First-principles data

Within PBEsol, trigonal Mn2Ga2Ge (space group P-3m1) is found to have a second-order elastic constant C13 of 44.01 GPa, a second-order elastic constant C33 of 281.4 GPa, a second-order elastic constant C44 of 56.76 GPa, a largest local magnetic moment (spin contribution) of 1.919 Bohr magnetons, a Poisson's ratio (Voigt–Reuss–Hill average) of 0.286 and a speed of sound (longitudinal, polycrystalline) of 5.240 km s⁻¹.
Within PBEsol, LiZn2AlSe4 (space group I-42m) is found to have a second-order elastic constant C13 of 43.39 GPa, a second-order elastic constant C33 of 71.30 GPa, a second-order elastic constant C44 of 31.82 GPa, a Poisson's ratio (Voigt–Reuss–Hill average) of 0.308, a speed of sound (longitudinal, polycrystalline) of 4.310 km s⁻¹ and a transverse elastic wave velocity in the polycrystal of 2.268 km s⁻¹.
HfVS2Te2 (space group P-6m2) was studied in rVV10, where its second-order elastic constant C13 equals 15.98 GPa, its second-order elastic constant C33 equals 40.07 GPa, its second-order elastic constant C44 equals 6.63 GPa, its largest local magnetic moment (spin contribution) equals 0.986 Bohr magnetons and its Poisson's ratio (Voigt–Reuss–Hill average) equals 0.313.
SrBe2PAs (space group I4mm) was studied in PBEsol, where its second-order elastic constant C13 equals 36.59 GPa, its second-order elastic constant C33 equals 122.8 GPa, its second-order elastic constant C44 equals 24.91 GPa, its Poisson's ratio (Voigt–Reuss–Hill average) equals 0.275, its speed of sound (longitudinal, polycrystalline) equals 5.431 km s⁻¹ and its transverse elastic wave velocity in the polycrystal equals 3.026 km s⁻¹.
Within PBEsol, hexagonal LiBeAs (space group P63mc) is found to have a second-order elastic constant C13 of 25.09 GPa, a second-order elastic constant C33 of 147.0 GPa, a second-order elastic constant C44 of 64.67 GPa, a Poisson's ratio (Voigt–Reuss–Hill average) of 0.167, a speed of sound (longitudinal, polycrystalline) of 6.440 km s⁻¹ and a transverse elastic wave velocity in the polycrystal of 4.073 km s⁻¹.
rhombohedral TlAlPAs (space group R3m) was studied in r2SCAN, where its second-order elastic constant C13 equals 33.41 GPa, its second-order elastic constant C33 equals 127.2 GPa, its second-order elastic constant C44 equals 30.03 GPa, its Poisson's ratio (Voigt–Reuss–Hill average) equals 0.272, its speed of sound (longitudinal, polycrystalline) equals 4.462 km s⁻¹ and its transverse elastic wave velocity in the polycrystal equals 2.495 km s⁻¹.
Within PBEsol, tetragonal LiZnPSe4 (space group I-4) is found to have a second-order elastic constant C13 of 22.70 GPa, a second-order elastic constant C33 of 35.08 GPa, a second-order elastic constant C44 of 16.99 GPa, a Poisson's ratio (Voigt–Reuss–Hill average) of 0.305, a speed of sound (longitudinal, polycrystalline) of 3.182 km s⁻¹ and a transverse elastic wave velocity in the polycrystal of 1.684 km s⁻¹.
Within PBEsol, trigonal BeZn5Se6 (space group P3m1) is found to have a second-order elastic constant C13 of 38.33 GPa, a second-order elastic constant C33 of 134.6 GPa, a second-order elastic constant C44 of 25.32 GPa, a Poisson's ratio (Voigt–Reuss–Hill average) of 0.304, a speed of sound (longitudinal, polycrystalline) of 4.520 km s⁻¹ and a transverse elastic wave velocity in the polycrystal of 2.400 km s⁻¹.